Calculated properties

[LAK ΔSCF on r2SCAN geometries] amorphous InGaZnO4 with a low mass density of 5.24 g cm⁻³, O atom (neighbours Ga at 1.84 Å (which has 4 O), Zn at 1.88 Å (3 O), In at 2.15 Å (5 O); 2.98 Å from the defect) at an O vacancy (charge +2; the missing O was bonded to 1 In, 1 Ga and 1 Zn; nearest metals In at 2.2 Å, Zn at 2.2 Å, Ga at 2.8 Å, Zn at 3.1 Å and In at 3.5 Å) (remark: not checked against measurements; a learned potential made the glass; includes a lasting rearrangement of the glass; without the cell's charged background, about 0.2 eV higher per unit of positive charge): O 1s core-level binding energy shift relative to the O average in the defect-free film = 0.48 eV
[LAK ΔSCF on r2SCAN geometries] amorphous indium zinc oxide with an atomic In:Zn ratio of 5:1, O atom (of a hydroxyl; neighbours Zn at 2.06 Å (which has 4 O), In at 2.23 Å (6 O), In at 2.28 Å (5 O); H at 0.982 Å; 0.98 Å from the defect) at interstitial H (charge +1; as a hydroxyl; nearest metals In at 2.4 Å, Zn at 2.5 Å, In at 2.6 Å, Zn at 2.9 Å and In at 3.2 Å) (remark: a learned potential made the glass; without the cell's charged background, about 0.2 eV higher per unit of positive charge): O 1s core-level binding energy shift relative to the O average in the defect-free film = 1.94 eV
[PBEsol ΔSCF on HSE06 geometries] (001)-oriented monoclinic HfO2 on amorphous SiO2, O atom (bonded to 2 Hf at 2.04 to 2.05 Å and 1 La at 2.29 Å; bonded to the added La; 2.0 Å into the monoclinic HfO2 from the interface) at an O vacancy with 2 La in place of 2 Hf beside it (charge -1; spin moment 1 μB; 0.9 Å into the monoclinic HfO2 from the interface) in a stack (remark: atoms' shifts narrowly missed their lab check; one small model of the interface; the mean of any spin-split line; includes a wider rearrangement of the stack): defect-induced shift in the O 1s binding energy of the same atom = -0.41 eV
[PBEsol ΔSCF on HSE06 geometries] SiO2/Ge(001) stack, O atom (bonded to 2 Si at 1.62 to 1.63 Å with an angle of 142°; 5.1 Å into the amorphous SiO2 from the interface) in a stack (remark: atoms' shifts narrowly missed their lab check; one small model of the interface): core-level shift (CLS) of O 1s from its mean binding energy at interior sites of the amorphous SiO2 = 0.10 eV, initial-state contribution to the O 1s core-level shift relative to the mean line inside the amorphous SiO2 = 0.13 eV, final-state (relaxation) component of the O 1s chemical shift referenced to the mean peak position inside the amorphous SiO2 = -0.03 eV
[HSE06 ΔSCF on r2SCAN geometries] monoclinic HfO2, substitutional Be impurity at the Hf site, charge -2, atom: O with 3 Hf at 2.07 to 2.13 Å, 2.3 Å from the defect (remark: such values missed their lab check): O 1s core-level shift relative to the same site in the perfect crystal = -1.20 eV, O 1s BE shift referenced to the mean over O sites in the pristine host = -0.94 eV
[PBEsol ΔSCF on r2SCAN geometries] wurtzite ZnO, substitutional Sn impurity at the Zn site neighboring a substitutional Sn impurity at the Zn site, charge +2, atom: O with 2 Zn at 1.99 to 2.01 Å and 2 Sn at 2.15 Å, 2.1 Å from the defect (remark: such values missed their lab check): ΔE_B(O 1s) relative to the perfect crystal = 0.83 eV
[PBEsol ΔSCF on r2SCAN+rVV10 geometries] bare (0001) β-Si3N4, O atom (bonded to C, and to Si of the surface) of intact adsorbed CO, coverage 0.67 per nm² (remark: not checked against measurements; the surface is metastable, as it has a lower form; less sure, as electrons probably drifted into a level that the hole pulls down): O 1s XPS chemical shift referenced to the O atom bonded to C in the free CO molecule = -4.18 eV
[HSE06 ΔSCF on r2SCAN+rVV10 geometries] non-crystalline SiO2 carrying 4.1 Si-CH3 terminations per nm² of surface, O atom (in OH; bonded to H, and to Si of the surface) of reacted OH (bonded to the surface, from which CH3 came loose), coverage 0.69 per nm² (remark: not checked against measurements; one small patch, and a learned potential made the glass; other products may be lower): XPS chemical shift of O 1s vs. O bonded to 2 H in H2O(g) = -2.18 eV
[HSE06 ΔSCF on r2SCAN geometries] amorphous In-Ga-Zn-O (In:Ga:Zn = 4:2:3), O atom (of a hydroxyl; neighbours In at 2.23 Å (which has 5 O), In at 2.26 Å (6 O), In at 2.31 Å (5 O); H at 0.995 Å; 1.0 Å from the defect) at interstitial H (charge +1; as a hydroxyl; nearest metals In at 2.6 Å, In at 2.6 Å, In at 2.7 Å, Ga at 2.8 Å and In at 3.0 Å) (remark: a learned potential made the glass; without the cell's charged background, about 0.2 eV higher per unit of positive charge): O 1s core-level binding energy shift relative to the O average in the defect-free film = 1.46 eV
[PBEsol ΔSCF on r2SCAN+rVV10 geometries] Cl–Si(100)(2×1) with one Si–Cl bond per dimer atom, O atom (in O2S; bonded to S) of reacted SO2 (inserted into a surface Si-Si bond), coverage 0.85 per nm² (remark: not checked against measurements; other products may be lower): O 1s XPS chemical shift referenced to the O atom bonded to S in the free SO2 molecule = -3.55 eV
[r2SCAN ΔSCF on r2SCAN+rVV10 geometries] Ir(111), with a quarter layer of O in fcc hollows (2×2), O atom (in CO; bonded to C) of reacted Mo(CO)6 (split into C5MoO5 (on Ir and O) and CO (on Ir)), coverage 0.98 per nm² (remark: not checked against measurements; other products may be lower): chemical shift ΔE_b of the O 1s photoelectron line against C-bonded O in Mo hexacarbonyl vapour, on adding the substrate's work function before adsorption = -3.84 eV, initial-state part of the O 1s shift (relative to O bonded to C in gaseous hexacarbonylmolybdenum, after adding the adsorbate-free surface's work function) = -1.05 eV, final-state (screening) part of the O 1s shift (relative to O bonded to C in gaseous hexacarbonylmolybdenum, after adding the adsorbate-free surface's work function) = -2.79 eV
[PBEsol ΔSCF on HSE06 geometries] SiO2/Si0.5Ge0.5(001) strained to Si, O atom (bonded to 1 H at 1.05 Å and 2 Si at 1.72 to 1.73 Å; bonded to the added H; 4.2 Å into the amorphous SiO2 from the interface) at interstitial H (charge +1; 4.8 Å into the amorphous SiO2 from the interface) in a stack (remark: atoms' shifts narrowly missed their lab check; one small model of the interface; the alloy is an ordered stand-in): defect-induced shift in the O 1s binding energy of the same atom = 2.91 eV, O 1s chemical shift due to initial-state effects, relative to the same atom in the defect-free system = 2.94 eV, ΔE_B^final(O 1s), screening term only, vs. the same atom without the defect = -0.03 eV
[HSE06 ΔSCF on r2SCAN geometries] amorphous In-Ga-Zn-O (In:Ga:Zn = 5:1:3), O atom (neighbours In at 2.03 Å (which has 6 O), In at 2.08 Å (6 O), Zn at 2.11 Å (5 O), In at 2.27 Å (6 O)), defect-free, quenched sample 2 (remark: not checked against measurements; a learned potential made the glass): O 1s core-level binding energy shift relative to the O average in the defect-free film = 0.09 eV
[LAK ΔSCF on r2SCAN geometries] amorphous indium gallium oxide with an atomic In:Ga ratio of 3:1, O atom (neighbours In at 2.18 Å (which has 5 O), In at 2.20 Å (6 O), In at 2.22 Å (5 O), In at 2.40 Å (6 O); 2.4 Å from the defect) at an O vacancy holding one H (charge +1; as H on metal; the missing O was bonded to 4 In; nearest metals In at 2.0 Å, In at 2.4 Å, In at 2.5 Å, In at 2.6 Å and In at 3.2 Å) (remark: not checked against measurements; a learned potential made the glass; without the cell's charged background, about 0.2 eV higher per unit of positive charge): O 1s core-level binding energy shift relative to the O average in the defect-free film = -0.13 eV
[LAK ΔSCF on r2SCAN geometries] amorphous indium gallium oxide with an atomic In:Ga ratio of 1:2, O atom (neighbours Ga at 1.82 Å (which has 4 O), In at 2.11 Å (6 O), In at 2.14 Å (6 O); 3.88 Å from the defect) at an O vacancy (charge 0; the missing O was bonded to 1 In and 2 Ga; nearest metals Ga at 1.6 Å, Ga at 1.8 Å, In at 2.2 Å, Ga at 3.2 Å and Ga at 3.5 Å) (remark: not checked against measurements; a learned potential made the glass): O 1s core-level binding energy shift relative to the O average in the defect-free film = -0.23 eV
[HSE06 ΔSCF on r2SCAN+rVV10 geometries] hydroxylated bixbyite Y2O3(111) substrate with 3.1 × 10¹⁴ bridging OH groups/cm², O atom (in ClMoO2; bonded to Mo, and to Y of the surface; one of 2 alike) of the adsorbed product of the step O-H* + MoO2Cl2 → O-MoO2Cl* + HCl, coverage 0.52 per nm² (remark: not checked against measurements; the product may have lower forms; less sure, as electrons probably drifted into a level that the hole pulls down): O 1s XPS chemical shift referenced to the O atom bonded to Mo in the free MoO2Cl2 molecule = -2.59 eV
[HSE06 ΔSCF on r2SCAN geometries] amorphous In-Ga-Zn-O (In:Ga:Zn = 2:1:3), O atom (of a hydroxyl; neighbours Zn at 1.98 Å (which has 4 O), In at 2.17 Å (4 O), In at 2.21 Å (6 O); H at 1.012 Å; 1.01 Å from the defect) at interstitial H (charge -1; as a hydroxyl; nearest metals Zn at 2.4 Å, Ga at 2.5 Å, In at 2.7 Å, In at 2.7 Å and In at 2.7 Å) (remark: a learned potential made the glass; metals trap two of the electrons, and in HSE06 such forms are almost never as stable as charge +1; includes a lasting rearrangement of the glass; without the cell's charged background, about 0.2 eV higher per unit of positive charge): O 1s core-level binding energy shift relative to the O average in the defect-free film = 0.82 eV
[LAK ΔSCF on r2SCAN geometries] amorphous In-Ga-Zn-O (In:Ga:Zn = 2:1:2), hydroxyl's O at an O vacancy holding two H (charge +2) (remark: a learned potential made the glass; without the cell's charged background, about 0.2 eV higher per unit of positive charge; some sites aren't minima in HSE06): O 1s core-level shift (CLS) averaged over 4 sites and referenced to the mean O binding energy in the defect-free film = 1.48 eV, minimum ΔE_B(O 1s) over 4 sites, referenced to the mean for O in the defect-free film = 1.15 eV, highest O 1s core-level shift among 4 sites, relative to the mean O 1s binding energy of the defect-free film = 1.87 eV
[HSE06 ΔSCF on r2SCAN geometries] amorphous In-Ga-Zn-O (In:Ga:Zn = 3:1:2), O atom (neighbours In at 2.08 Å (which has 4 O), In at 2.17 Å (5 O), In at 2.33 Å (6 O), In at 2.35 Å (5 O); 2.71 Å from the defect) at an O vacancy holding one H (charge +1; as H on metal; the missing O was bonded to 3 In and 1 Ga; nearest metals In at 2.0 Å, In at 2.2 Å, In at 2.3 Å, Ga at 2.8 Å and Zn at 3.2 Å) (remark: not checked against measurements; a learned potential made the glass; without the cell's charged background, about 0.2 eV higher per unit of positive charge): O 1s core-level binding energy shift relative to the O average in the defect-free film = -0.01 eV
[HSE06 ΔSCF] SiO2/Si(001) stack (structure 3), O atom (bonded to 2 Si at 1.65 Å with an angle of 129°; 2.7 Å from the defect's centre; 1.0 Å into the Si from the interface) at a Si dangling bond (backed by three Si, a centre of the Pb family) with added OH (charge 0; 0.3 Å into the Si from the interface) in a stack (remark: atoms' shifts narrowly missed their lab check; one small model of the interface; includes a wider rearrangement of the stack; atoms move off their sites; includes this model's interface dipole): ΔBE(O 1s) vs. the interior mean of defect-free amorphous SiO2 = -1.16 eV
[HSE06 ΔSCF] Ga-terminated GaAs(001) capped with Al2O3, O atom (bonded to 3 Al at 1.78 to 1.87 Å; 6.0 Å into the amorphous Al2O3 from the interface) in a stack (remark: atoms' shifts narrowly missed their lab check; one small model of the interface): core-level shift (CLS) of O 1s from its mean binding energy at interior sites of the amorphous Al2O3 = 0.47 eV
[LAK ΔSCF on r2SCAN geometries] a-HfO2/a-SiO2 between TiN(001) electrodes with 1.7 extra O atoms per nm², O atom (bonded to 1 Si at 1.59 Å and 1 Ti at 1.85 Å with an angle of 157°; 2.0 Å into the amorphous SiO2 from the electrode's outer plane) in a stack (remark: atoms' shifts narrowly missed their lab check; one small model of the interface; the shift's zero is unsure by a few tenths of an eV; includes this model's interface dipole): O 1s core-level shift with respect to the mean binding energy in a-HfO2 3–5.5 Å from the metal = -0.77 eV
[PBEsol ΔSCF on r2SCAN+rVV10 geometries] bare Mo(110), O atom (bonded to C and Al, and to 2 Mo of the surface) of intact adsorbed AlMe2(OiPr), coverage 0.89 per nm² (remark: not checked against measurements; at best metastable, as a reacted form is lower): core-level O 1s binding-energy shift (relative to O bonded to C and Al in gaseous AlMe2(OiPr), after adding the adsorbate-free surface's work function) = 0.05 eV
[PBEsol ΔSCF on r2SCAN geometries] 3C-GaP, substitutional O impurity at the P site, charge -1, atom: O with 3 Ga at 1.93 to 2.07 Å, part of the defect (remark: such values missed their lab check): O 1s XPS chemical shift vs. O on the P site (q = +1) = -1.17 eV
[LAK ΔSCF on r2SCAN geometries] W(001)/o-Hf0.5Zr0.5O2/W(001) capacitor with an excess of 6.0 O/nm², O atom (bonded to 2 Hf at 2.06 to 2.18 Å and 1 W at 2.09 Å; 2.0 Å from the defect's centre; 2.1 Å into the orthorhombic Hf0.5Zr0.5O2 from the electrode's outer plane that the polarization points away from) at an O vacancy (3.9 Å into the orthorhombic Hf0.5Zr0.5O2 from the electrode's outer plane that the polarization points away from) in a stack (remark: atoms' shifts narrowly missed their lab check; one small model of the interface; the stack has a lower, rebuilt form; includes a wider rearrangement of the stack): defect-induced shift in the O 1s binding energy of the same atom = 0.41 eV
[r2SCAN ΔSCF] α-CaF2, substitutional O impurity at the F site neighboring a F-site vacancy, charge 0, atom: O with 4 Ca at 2.21 to 2.29 Å and 4 F at 2.85 Å, part of the defect (remark: such values missed their lab check): O 1s XPS chemical shift vs. O on the F site (q = -1) = 0.70 eV, initial-state contribution to the O 1s core-level shift relative to substitutional O on the F site in charge state -1 = 0.77 eV, final-state screening term in ΔE_B(O 1s) relative to O_F(q = -1) = -0.07 eV
[HSE06 ΔSCF] a-Al2O3-coated a-InGaZn4O7, O atom (bonded to 2 Al at 1.84 to 1.85 Å and 1 In at 2.13 Å; 3.7 Å from the defect's centre; 1.6 Å into the amorphous Al2O3 from the interface) at an O vacancy with added 2 H (charge +4; 0.3 Å into the amorphous InGaZn4O7 from the interface) in a stack (remark: atoms' shifts narrowly missed their lab check; one small model of the interface; includes a wider rearrangement of the stack; atoms move off their sites; the passivant doesn't stay bonded at the defect; includes this model's interface dipole): ΔBE(O 1s) vs. the interior mean of defect-free amorphous InGaZn4O7 = 1.22 eV
[PBEsol ΔSCF on HSE06 geometries] o-phase Hf0.5Zr0.5O2(100) on an amorphous Al2O3 layer, O atom (bonded to 2 Hf at 2.08 to 2.22 Å and 2 Zr at 2.10 to 2.44 Å; 2.8 Å into the orthorhombic Hf0.5Zr0.5O2 from the interface) in a stack (remark: atoms' shifts narrowly missed their lab check; one small model of the interface; the alloy is an ordered stand-in): O 1s core-level shift (CLS) from the average BE inside the orthorhombic Hf0.5Zr0.5O2 layer = 0.05 eV, initial-state part of the O 1s shift (relative to the mean line inside the orthorhombic Hf0.5Zr0.5O2) = 0.00 eV, final-state (screening) part of the O 1s shift (relative to the mean line inside the orthorhombic Hf0.5Zr0.5O2) = 0.05 eV
[r2SCAN ΔSCF] m-HfO2(010) with TiN(001) top and bottom electrodes and 3.7 additional O atoms per nm², O atom (bonded to 1 Ti at 1.77 Å and 1 Hf at 1.93 Å with an angle of 145°; 2.9 Å from the defect's centre; 1.8 Å into the monoclinic HfO2(010) from the electrode's outer plane) at Al on Hf's site (3.3 Å into the monoclinic HfO2(010) from the electrode's outer plane) in a stack (remark: atoms' shifts narrowly missed their lab check; one small model of the interface; the shift's zero is unsure by a few tenths of an eV): O 1s binding energy shift referenced to the average in defect-free monoclinic HfO2(010) at 3–5.5 Å from the metal = -1.18 eV
[HSE06 ΔSCF on r2SCAN geometries] amorphous In-Zn oxide (In:Zn = 1:1), O atom (neighbours In at 1.97 Å (which has 5 O), In at 2.08 Å (6 O), In at 2.12 Å (6 O); 3.8 Å from the defect) at an O vacancy (charge +2; the missing O was bonded to 3 In and 1 Zn; nearest metals In at 2.1 Å, Zn at 2.5 Å, In at 2.6 Å, In at 2.6 Å and In at 3.5 Å) (remark: not checked against measurements; a learned potential made the glass; includes a lasting rearrangement of the glass; without the cell's charged background, about 0.2 eV higher per unit of positive charge): O 1s core-level binding energy shift relative to the O average in the defect-free film = -0.26 eV
[r2SCAN ΔSCF] 2H-WSe2, substitutional O impurity at the Se site neighboring a W-site vacancy, 2H polytype, at the measured lattice, charge -2, atom: O with 2 W at 1.95 to 1.97 Å, part of the defect (remark: such values missed their lab check; the ground state's spin is unsure): O 1s XPS chemical shift vs. O on the Se site (q = 0) = -1.74 eV, initial-state contribution to the O 1s core-level shift relative to substitutional O on the Se site in charge state 0 = -1.55 eV, final-state screening term in ΔE_B(O 1s) relative to O_Se(q = 0) = -0.19 eV
[HSE06 ΔSCF on r2SCAN geometries] amorphous In-Ga-Zn-O (In:Ga:Zn = 1:1:2), O atom (of a hydroxyl; neighbours Zn at 2.00 Å (which has 4 O), Zn at 2.04 Å (4 O), In at 2.39 Å (6 O); H at 0.967 Å; 0.97 Å from the defect) at an O vacancy holding two H (charge +2; as one H on metal and a hydroxyl; the missing O was bonded to 2 In and 2 Zn; nearest metals In at 2.0 Å, Zn at 2.5 Å, In at 2.8 Å, Zn at 3.1 Å and Zn at 3.5 Å) (remark: a learned potential made the glass; without the cell's charged background, about 0.2 eV higher per unit of positive charge): O 1s core-level binding energy shift relative to the O average in the defect-free film = 2.05 eV